CaCdZn$_2$S$_4$ (Amm2, No. 38) | r2SCAN (remark: without LO-TO splitting) | highest optical phonon frequency at Γ: 322 cm^-1
Mo$_4$C$_3$ (R3m, No. 160) | PET-OMat-S (machine-learned potential) (remark: without LO-TO splitting) | highest optical phonon frequency at Γ: 674 cm^-1
LiZrIrSi (F-43m) | PET-MAD-S 1.6 (machine-learned potential) (remark: without LO-TO splitting) | highest optical phonon frequency at Γ: 380 cm^-1
Be$_2$PN$_3$ (Cmc2$_1$, No. 36) | r2SCAN (remark: without LO-TO splitting) | highest optical phonon frequency at Γ: 1026 cm^-1
Pb$_2$Fe$_2$OS$_2$F$_2$ (I4/mmm, No. 139), using the Ba$_2$Fe$_2$OS$_2$F$_2$ cell parameters | r2SCAN (remark: without LO-TO splitting) | highest optical phonon frequency at Γ: 430 cm^-1
LiAgB2O4 (I-4) | PBEsol (remark: without LO-TO splitting) | highest optical phonon frequency at Γ: 935 cm^-1
Mg2Al3InO8 (Cm) | PBEsol (remark: without LO-TO splitting) | highest optical phonon frequency at Γ: 765 cm^-1
Ta$_2$Co$_3$Cu (R-3m, No. 166), [0001]–[1-100] shear strain: +6.75% | EAM (force field) (remark: without LO-TO splitting) | highest optical phonon frequency at Γ: 419 cm^-1
ZnSiAs2 (R3m) | PBEsol (remark: without LO-TO splitting) | highest optical phonon frequency at Γ: 426 cm^-1
K$_2$BiIO$_6$ (Fm-3m, No. 225) | PBEsol (remark: without LO-TO splitting) | highest optical phonon frequency at Γ: 681 cm^-1
Ca2AgPt3 (R-3m) | PET-OMat-S (machine-learned potential) (remark: without LO-TO splitting) | highest optical phonon frequency at Γ: 224 cm^-1
Ba2YAuO6 (Fm-3m) | r2SCAN (remark: without LO-TO splitting) | highest optical phonon frequency at Γ: 728 cm^-1